First-principles data

| compound | symmetry | system | functional | bulk elastic modulus [GPa] |
|---|---|---|---|---|
| BaSiV2O8 | P-3m1 | - | CHGNet 0.3.0 (machine-learned potential) | 73 |
| MnCo4Pd4 | #139 | on the lattice of MnCo4Ni4 | r2SCAN | 417 |